Calculated properties

1. amorphous InGaZnO4 of low density (5.24 g/cm³), O atom (bonded to 2 Ga and 1 Zn; to 1 In, 2 Ga and 1 Zn without the defect; 3.11 Å from the defect) at an O vacancy holding one H (charge -1; as H on metal; the missing O was bonded to 2 In and 1 Zn; nearest metals In at 1.6 Å, In at 1.8 Å, Zn at 2.2 Å, Zn at 2.6 Å and In at 3.4 Å): r²SCAN (remark: such values missed their lab check; a learned potential made the glass; metals trap two of the electrons, and in HSE06 such forms are almost never as stable as charge +1) quadrupole coupling C_Q of ¹⁷O 4.29 MHz, field-gradient asymmetry η 0.69
2. methylated amorphous SiO2 with 2.8 Si-CH3/nm² and 1.4 OH/nm² (model of SiOCH), reaction C-H* + RuO4 → C-(RuO4·H)* at a full inhibitor layer of (dimethylamino)dimethyl(octyl)silane (bound by SiMe2(nOct)(NMe2) + H* → SiC10H23* + C2H7N; 0.7 per nm²), 1.45 nm² supercell: optB88-vdW//r2SCAN+rVV10 (remark: not checked against measurements; one patch of a glass that a learned potential made; the slab may have a lower form) reaction energy (from the separated reactants to the adsorbed products) -0.81 eV